With DFT (PBE), we obtain for lithium-intercalated graphite (LiC₆) (biaxially strained by -3% in the (0001) plane) (remark: doubtful) an average DOS within approximately ±0.4 eV of the Fermi level of 0.167 states/eV per atom. Calculations on a 2D form of tetragonal plumbous oxide (5 monolayers) with PBE0@PBE yield a calculated energy gap of 2.95 eV. Experimentally, bulk PbO (tetragonal, P4/nmm) has a band gap of 1.9 eV (indirect). With vdW-DF-cx, we obtain for a 2D form of brucite (H₂MgO₂) (2 monolayers) an ionisation energy of 4.48 eV. With DFT (PBEsol), we obtain for ordered Hf₀.₅Zr₀.₅O₂(110) [I4₁/a] (5.4 Å thin film) a calculated direct band gap of 2.878 eV.